{"formula": "Cu2AuPSe4", "sg": "#121", "xc": "r²SCAN", "selenium 4p band centre (filled states only, valence band top at zero) [eV]": -4.15}
{"formula": "In(SH)Se", "sg": "Cmc21", "xc": "r2SCAN+rVV10", "selenium 4p band centre (filled states only, valence band top at zero) [eV]": -1.99, "3p orbital population per S atom (occupied states)": 4.5, "sulfur 3p band centre (filled states only, valence band top at zero) [eV]": -3.15}
{"formula": "TlAgBeBr4", "sg": "P21/m", "xc": "r2SCAN+rVV10", "bromine 4p band centre (filled states only, valence band top at zero) [eV]": -2.06}
{"formula": "NaAuNpSe3", "sg": "#63", "xc": "r2SCAN+rVV10", "selenium 4p band centre (filled states only, valence band top at zero) [eV]": -2.47}